First-principles data

Crystal  Symmetry  Method  Result
monoclinic barium gold indium germanide Ba₂Au₆InGe  No. 12  r2SCAN  electron occupation of the 5p subshell per barium atom 6.0; barycentre of the filled part of the Ba 5p band referenced to the Fermi energy -14.07 eV; electron occupation of the 5d subshell per gold atom 9.7; barycentre of the filled part of the Au 5d band referenced to the Fermi energy -4.60 eV; electron occupation of the 5s subshell per indium atom 1.4; barycentre of the filled part of the In 5s band referenced to the Fermi energy -6.21 eV
BiSc5Se4  Immm  r2SCAN  electron occupation of the 6s subshell per bismuth atom 1.6; barycentre of the filled part of the Bi 6s band referenced to the Fermi energy -11.87 eV; electron occupation of the 6p subshell per bismuth atom 4.0; barycentre of the filled part of the Bi 6p band referenced to the Fermi energy -3.14 eV; electron occupation of the 3d subshell per scandium atom 1.9; barycentre of the filled part of the Sc 3d band referenced to the Fermi energy -3.09 eV
orthorhombic rubidium strontium scandium fluoride RbSrScF₆  No. 74  r2SCAN  electron occupation of the 4p subshell per rubidium atom 6.0; band center ε_4p − E_VBM of occupied Rb states -6.74 eV; electron occupation of the 3d subshell per scandium atom 1.0; band center ε_3d − E_VBM of occupied Sc states -2.27 eV; electron occupation of the 2p subshell per fluorine atom 5.7; band center ε_2p − E_VBM of occupied F states -1.28 eV
orthorhombic lithium protactinium zirconium selenide LiPaZrSe₄  No. 74  r2SCAN+rVV10  electron occupation of the 6d subshell per protactinium atom 2.5; electron occupation of the 5f subshell per protactinium atom 1.8; barycentre of the filled part of the Pa 5f band referenced to the Fermi energy -1.26 eV; electron occupation of the 4d subshell per zirconium atom 2.8; electron occupation of the 4p subshell per selenium atom 4.6; barycentre of the filled part of the Se 4p band referenced to the Fermi energy -3.71 eV